## the second transition state in the aqueous cleavage of the Si-Si bond of Si(OH)3-SiH3 (a cluster model of silicon) by OH⁻, 2 further explicit waters, etchant at 1 mol/L, associative path; at this point: Si-Si breaks
ωB97M-V/SMD//B3LYP-D4 results
Wiberg bond order between the central Si and the leaving Si: 0.40
central Si atomic charge (IAO): 1.78 e
IAO charge on the leaving Si: -0.17 e

## first transition state in the aqueous cleavage of the Si-Si bond of Si(SiH3)F2-SiH3 (a cluster model of silicon) by HF, 2 further explicit waters, etchant at 1 mol/L, associative path; at this point: Si-F forms and H transfer
ωB97M-V/SMD//B3LYP-D4 results
Wiberg bond order between the central Si and the leaving Si: 0.94
central Si atomic charge (IAO): 1.15 e
IAO charge on the leaving Si: 0.37 e
WBI of the forming Si–F bond: 0.18

## the first intermediate in the aqueous cleavage of the Si-Si bond of Si(SiH3)2(OH)-SiH3 (a cluster model of silicon) by HF2⁻, 4 further explicit waters, etchant at 1 mol/L, associative path; at this point: adduct
ωB97M-V/SMD//B3LYP-D4 results
Wiberg bond order between the central Si and the leaving Si: 0.95
central Si atomic charge (IAO): 0.58 e
IAO charge on the leaving Si: 0.36 e
Wiberg bond order (WBO) of the new silicon–fluorine bond: 0.35

## second transition state in the aqueous oxidation of the Si-Si bond of Si(SiH3)2(OH)-SiH3 (a cluster model of silicon) by HO2⁻, no further explicit waters, etchant at 1 mol/L, multistep oxidation; at this point: Si-O forms, Si-Si breaks, O-O breaks and H transfer
ωB97M-V/SMD//B3LYP-D4 results
Wiberg bond order between the central Si and the leaving Si: 0.72
central Si atomic charge (IAO): 0.80 e
IAO charge on the leaving Si: 0.24 e

## first intermediate in the aqueous cleavage of the Si-Si bond of Si(OH)-Si under the dimer of a nine-atom cage cut from Si(100) and capped with H (a cluster model of silicon) by HF, 3 further explicit waters, etchant at 1 mol/L, associative path; at this point: adduct
ωB97M-V/SMD//B3LYP-D4 results
Wiberg bond order between the central Si and the leaving Si: 0.78
central Si atomic charge (IAO): 0.79 e
IAO charge on the leaving Si: 0.02 e
Wiberg bond order (WBO) of the new silicon–fluorine bond: 0.34

## second transition state in the aqueous cleavage of the Si-Si bond of SiH2(SiH3)-SiH3 (a cluster model of silicon) by HF2⁻ with NH4⁺, 3 further explicit waters, etchant at 1 mol/L, its parts already together, associative path; at this point: Si-Si breaks and H transfer
ωB97M-V/SMD//B3LYP-D4 results
Wiberg bond order between the central Si and the leaving Si: 0.67
central Si atomic charge (IAO): 0.59 e
IAO charge on the leaving Si: 0.06 e

## first transition state in the aqueous cleavage of the Si-Si bond of SiH2(OH)-Si(SiH3)(GeH3)2 (a cluster model of SiGe) by F⁻, 3 further explicit waters, etchant at 1 mol/L, associative path; at this point: Si-F forms
ωB97M-V/SMD//B3LYP-D4 results
Wiberg bond order between the central Si and the leaving Si: 0.91
central Si atomic charge (IAO): 0.94 e
IAO charge on the leaving Si: -0.12 e
WBI of the forming Si–F bond: 0.17

## first transition state in the aqueous cleavage of the Si-Si bond of SiH2(OH)-SiH2OH (a cluster model of silicon) by HF, 3 further explicit waters, etchant at 1 mol/L, associative path; at this point: Si-F forms
ωB97M-V/SMD//B3LYP-D4 results
Wiberg bond order between the central Si and the leaving Si: 0.94
central Si atomic charge (IAO): 0.88 e
IAO charge on the leaving Si: 0.79 e
WBI of the forming Si–F bond: 0.21

## the third intermediate in the aqueous oxidation of the Si-Si bond of SiH(SiH3)F-SiH3 (a cluster model of silicon) by HO2⁻, 3 further explicit waters, etchant at 1 mol/L, multistep oxidation; at this point: adduct
ωB97M-V/SMD//B3LYP-D4 results
Wiberg bond order between the central Si and the leaving Si: 0.92
central Si atomic charge (IAO): 0.78 e
IAO charge on the leaving Si: 0.32 e
Wiberg bond order (WBO) of the new silicon–oxygen bond: 0.44

## first transition state in the aqueous oxidation of the Si-Si bond of SiH2(OH)-Si(OH)3 (a cluster model of silicon) by peracetic acid, 3 further explicit waters, etchant at 1 mol/L, multistep oxidation; at this point: Si-O forms
ωB97M-V/SMD//B3LYP-D4 results
Wiberg bond order between the central Si and the leaving Si: 0.86
central Si atomic charge (IAO): 0.74 e
IAO charge on the leaving Si: 1.49 e

## first transition state in the aqueous oxidation of the Si-Si bond of Si(OH)-Si at a corner of a ten-atom cage cut from silicon and capped with H, as on a (111) face (a cluster model of silicon) by H2O2, 3 further explicit waters, etchant at 1 mol/L, multistep oxidation; at this point: Si-O forms and H transfer
ωB97M-V/SMD//B3LYP-D4 results
Wiberg bond order between the central Si and the leaving Si: 0.92
central Si atomic charge (IAO): 0.68 e
IAO charge on the leaving Si: 0.17 e
WBI of the forming Si–O bond: 0.32

## first transition state in the aqueous oxidation of the Si-Si bond of Si(OH)-Si across the dimer of a nine-atom cage cut from Si(100) and capped with H (a cluster model of silicon) by HO2⁻, 3 further explicit waters, etchant at 1 mol/L, multistep oxidation; at this point: Si-O forms
ωB97M-V/SMD//B3LYP-D4 results
Wiberg bond order between the central Si and the leaving Si: 0.90
central Si atomic charge (IAO): 0.67 e
IAO charge on the leaving Si: -0.01 e
WBI of the forming Si–O bond: 0.18

## the fourth intermediate in the aqueous oxidation of the Si-Si bond of SiF3-SiH3 (a cluster model of silicon) by HO2⁻, 3 further explicit waters, etchant at 1 mol/L, multistep oxidation; at this point: adduct
ωB97M-V/SMD//B3LYP-D4 results
Wiberg bond order between the central Si and the leaving Si: 0.86
central Si atomic charge (IAO): 1.65 e
IAO charge on the leaving Si: 0.27 e
Wiberg bond order (WBO) of the new silicon–oxygen bond: 0.55

## the second transition state in the aqueous cleavage of the Si-Si bond of Si(SiH3)F2-SiH3 (a cluster model of silicon) by water (helped by NH3), 3 further explicit waters, etchant at 1 mol/L, associative path; at this point: Si-Si breaks and H transfer
ωB97M-V/SMD//B3LYP-D4 results
Wiberg bond order between the central Si and the leaving Si: 0.17
central Si atomic charge (IAO): 1.57 e
IAO charge on the leaving Si: -0.26 e

## transition state in the aqueous cleavage of the Si-Si bond of Si(SiH3)2(OH)-SiH3 (a cluster model of silicon) by HF, no further explicit waters, etchant at 1 mol/L, direct path with no adduct; at this point: Si-F forms, Si-Si breaks and H transfer
ωB97M-V/SMD//B3LYP-D4 results
Wiberg bond order between the central Si and the leaving Si: 0.40
central Si atomic charge (IAO): 0.72 e
IAO charge on the leaving Si: 0.54 e
WBI of the forming Si–F bond: 0.12

## second transition state in the aqueous cleavage of the Si-Si bond of Si(OH)3-SiH3 (a cluster model of silicon) by HF, 1 further explicit water, etchant at 1 mol/L, associative path; at this point: Si-Si breaks and H transfer
ωB97M-V/SMD//B3LYP-D4 results
Wiberg bond order between the central Si and the leaving Si: 0.17
central Si atomic charge (IAO): 1.96 e
IAO charge on the leaving Si: -0.29 e